Q: What does harmonic transition-state theory on r2SCAN+rVV10//rev-vdW-DF2 give for the reaction CNH2* → CNH* + H* on Al-terminated Ni2Al3(10-11) (remark: the same calculation in rev-vdW-DF2 missed its lab check on barriers)?
A: The log10 of the forward rate constant in s⁻¹ at 200 °C is -4.1, the log10 of the forward rate constant in s⁻¹ at 300 °C is -1.0, the log10 of the forward rate constant in s⁻¹ at 400 °C is 1.2 and the log10 kb (s⁻¹ per site, unit coverages) at 300 °C is -2.6.

Q: What does LAK on r2SCAN geometries give for an O atom (bonded to 3 In and 1 Zn; 3.80 Å from the defect) at interstitial H (charge -1; as a hydroxyl; nearest metals In at 2.7 Å, In at 2.8 Å, Zn at 2.9 Å, In at 3.2 Å and In at 3.3 Å) in amorphous In-Ga-Zn-O (In:Ga:Zn = 10:1:1) (remark: such values missed their lab check; a learned potential made the glass; it may ionize in a larger cell; metals trap two of the electrons, and in HSE06 such forms are almost never as stable as charge +1; the sign means little, as η is near 1)?
A: The ¹⁷O C_Q is 1.62 MHz.

Q: What does r2SCAN+rVV10 give for H-passivated Ge(110) slab, one H per top Ge atom, with 8.8 H per square nanometre adsorbed on it (1.36 nm² slab cell) (remark: a rebuilt layer, which a real surface needn't reach; from a provisional projection)?
A: The average back-bond ICOHP to Ge before surface modification (bonds that stay intact, surface Ge that receives 1 added H) is -5.28 eV and the average back-bond ICOHP to Ge after surface modification (unbroken bonds, surface Ge with 1 added H) is -5.37 eV.

Q: What does RPBE//rev-vdW-DF2 give for the splitting of surface-bound CH2CHCH2 into surface-bound CH2CHCH and H on the Al/Rh-terminated (110) face of RhAl already carrying 5.9 AlCl adsorbates per square nanometer (slab cell with a surface area of 1.01 nm²) (remark: an adsorbed state may be short-lived; a lower path, on which other bonds change too, may exist; only an estimate, as no saddle converged)?
A: The forward barrier Ea,fwd, referenced to the adsorbed reactant is 1.46 eV and the activation energy of the reverse reaction from the separately adsorbed products is 0.17 eV.

Q: What does r2SCAN molecular dynamics give for the recoil ejection of RuCl from the surface of Cl/Ru(0001) at a coverage of 7.9 atoms/nm² (kick along the outward normal to the group fragment of 1 Ru and 1 Cl as a whole with ligands that it shared with its neighbours, which has 9 Ru-Ru, 2 Ru-Cl and 2 Cl-Ru bonds to the surface and whose Ru lies 2.09 Å below the highest atom, 0.76 nm² cell at 0 K, one trajectory after a recoil of 10.08 eV)?
A: The force pulling the fragment of 1 Ru and 1 Cl back (at 129.54 fs) is 1.26 eV/Å, the force pulling the fragment of 1 Ru and 1 Cl back (at 154.46 fs) is 1.07 eV/Å, the force pulling the fragment of 1 Ru and 1 Cl back (at 183.98 fs) is 1.07 eV/Å, the force pulling the fragment of 1 Ru and 1 Cl back (at 218.86 fs) is 0.99 eV/Å and the force pulling the fragment of 1 Ru and 1 Cl back (at 263.52 fs) is 0.38 eV/Å.

Task: estimate the PBEsol at r2SCAN's lattice result for a Si antisite on the Hf site paired with P substituting for Si in zircon-type HfSiO4 (charge -1, C1 symmetry, local vibrational mode: the only one, mainly a stretch of O-P) (remark: its lab check passed, but had no case like this; may lie within the host's longitudinal optical band).
Answer: harm. freq. 1144 cm-1

Task: estimate the r2SCAN meta-GGA result for a Zn atom (bonded to 4 O; 3.00 Å from the defect) at interstitial H (charge -1; as H on metal; nearest metals Ga at 1.6 Å, Ga at 2.7 Å, Zn at 3.0 Å, Zn at 3.0 Å and Ga at 3.1 Å) in amorphous gallium zinc oxide with an atomic Ga:Zn ratio of 2:1 (remark: such values missed their lab check; a learned potential made the glass; usually not the lowest form at this charge).
Answer: electric quadrupole interaction constant C_Q(⁶⁷Zn) 13.1 MHz and quadrupolar asymmetry 0.55

Q: What does HSE06 hybrid DFT give for an O interstitial defect near the SiO2–GaN(1-100) interface (at a depth of 0.7 Å in amorphous SiO2 from interface 1, first shell of 2 Ga + 1 Si for defect charge +2 and 1 Ga + 1 Si for -2) (remark: one site in one model; a metastable level; this method missed its lab check)?
A: The -1/-2 CTL referenced to the VBM of amorphous SiO2 is 3.97 eV and the depth of the (-1/-2) defect level below the conduction band edge of amorphous SiO2 is 3.50 eV.

Task: estimate the RPBE on r2SCAN+rVV10 geometries result for an orthorhombic (Pca2_1) Hf0.5Zr0.5O2(001) ferroelectric capacitor with W(110) electrodes at zero bias (thickness 8 cation planes, ordered alloy, bcc W electrodes strained onto the film, abrupt single-domain, P with respect to cubic fluorite, top interface with its first electrode layer replaced by Pt, P directed toward the top) (remark: the same calculation in HSE06 missed its lab check; an electrode reconstructed).
Answer: n-type Schottky barrier with polarisation pointing away from the interface 1.55 eV, φBn at the interface where P points from the film into the electrode 2.87 eV, hole barrier height for polarization directed away from the interface 2.66 eV and Φp (P pointing toward the interface) 1.34 eV

Q: What does RPBE on rescaled r2SCAN geometries give for an unsupported Ø 0.96 nm nanowire with [100] axial orientation, made of Os-Al compound OsAl in Pm-3m (16 atoms per unit cell, composition Al8Os8) (remark: not checked against measurements; partly reconstructed from the ideal cut)?
A: The energy per atom relative to the bulk crystal at 0 K is 0.879 eV atom⁻¹ and the excess energy per unit nominal surface area at 0 K is 2.44 J m-2.

Task: estimate the HISS result for a C vacancy near the SiO2/4H-SiC(1-100) interface (4H-SiC, 0.2 Å in from interface 1, bonding 1 O + 3 Si) (remark: one site in one model; one charge is only metastable; the defect moves or rebonds away from this site; its rebonding leaves an atom further out short of a bond; the same calculation in HSE06 missed its lab check).
Answer: (+2/+1) charge transition level above the VBM of 4H-SiC -0.18 eV and (0/-1) charge transition level above the VBM of 4H-SiC 4.28 eV

Task: estimate the r2SCAN + one-dimensional multiphonon theory with HSE06 coupling result for Al on As's site in zinc-blende AlAs in F-43m (net spin 0 μB at charge +4 and 1 μB at charge +3) (remark: one charge is never the lowest (negative U); one charge would lose its carrier to a band; the repulsion is overstated; such values missed their lab check badly, and real capture can be far faster).
Answer: hole-capture cross section of the +3 charge state at 300 K, direct multiphonon process 6.7e-22 cm²